## beta-LiErO2, interchange of one Er atom and one Li atom, charge: 0
DFT (r2SCAN) results
E_f (close antisite pair): 1.96 eV

## gallium mononitride (GaN), C incorporated on the Ga sublattice next to O incorporated on the N sublattice
DFT (r2SCAN) results
E_rel (lowest found at r = 3.23 Å, q = +2, zero at the nearest pair): 1.00 eV
E_rel (lowest found at r = 3.73 Å, q = +2, zero at the nearest pair): 0.97 eV
E_rel (lowest found at r = 3.74 Å, q = +2, zero at the nearest pair): 0.99 eV
E_rel (lowest found at r = 4.54 Å, q = +2, zero at the nearest pair): 0.97 eV

## LiO3 [Imm2], (130) surface, ending in O over LiO
DFT (r2SCAN) results
out-of-plane displacement of outer oxygen atoms (positive away from the slab centre): -0.10 angstrom

## orthorhombic boron thiophosphate (BPS4) [I222, no. 23], F incorporated on the S sublattice
r2SCAN+rVV10 with HSE06 band edges results
PL FWHM (300 K, hole capture, initial charge -1): 0.43 eV